Within r2SCAN, Mn4CuGe [P4/mmm] is found to have a calculated band gap of 0.00 eV.
Within r2SCAN+rVV10, Cu3Si2Bi3 [P-31m] is found to have a calculated band gap of 0.00 eV.
Ni3InP5 [P2/m] was studied in r2SCAN+rVV10, where its calculated band gap equals 0.00 eV.
CuNi2CrO6 [R-3m] was studied in r2SCAN+U, where its calculated band gap equals 0.00 eV.
CaPb(BO3)2 [R-3] was studied in r2SCAN, where its calculated band gap equals 2.58 eV.
Mn2FeNi9 [P-3m1] was studied in r2SCAN, where its calculated band gap equals 0.00 eV.
Y3B [P-31m] was studied in r2SCAN, where its calculated band gap equals 0.00 eV.
CdZn2TeSe2 [Cc] was studied in HSE06, where its calculated band gap equals 2.03 eV.
Within r2SCAN+rVV10, V3As2Se3 [P1] is found to have a calculated band gap of 0.19 eV.
Within r2SCAN, YPdRuO5 [P2/m] is found to have a calculated band gap of 0.24 eV.
Within r2SCAN+rVV10, CrThS3 [Pnma] is found to have a calculated band gap of 0.57 eV.
Ni5Pt6 [P1] was studied in r2SCAN, where its calculated band gap equals 0.00 eV.